DFT results

r2SCAN meta-GGA run on YTiSi (100) (space group P4/nmm, no. 129), 8.1 Å film (remark: doubtful: it includes the strain energy of another functional's geometry) finished: surface energy = 1.66 J/m2
DFT (PBE) run on LaIr2As2 (100) (space group P4/nmm, no. 129), 4.3 Å film finished: surface energy = 0.93 J/m2
DFT (PBE) run on V2RuCoSi2 (space group Pmn21), (100) surface, 3.7 Å film finished: surface energy = 2.34 J/m2
DFT (PBEsol) run on L12-ordered CuAu3 (111), 9.2 Å film finished: surface energy = 1.11 J/m2
PBEsol+D3 run on orthorhombic MgSiN2 (100), 10.6 Å film (remark: doubtful: it includes the strain energy of another functional's geometry) finished: surface energy = 2.46 J/m2
DFT-LDA run on TiRuNiAl (110) (space group P4mm, no. 99), 6.5 Å film (remark: doubtful: it includes the strain energy of another functional's geometry) finished: surface energy = 2.41 J/m2
DFT (PBE) run on rock-salt TiC (space group Fm-3m), (110) surface, 10.7 Å film finished: surface energy = 3.60 J/m2 [experiment: TiC (Fm-3m): mean surface energy 1.19 J/m² (polycrystal)]
DFT-LDA run on B33 ZrNi (010), 14.8 Å film (remark: doubtful: it includes the strain energy of another functional's geometry) finished: surface energy = 1.90 J/m2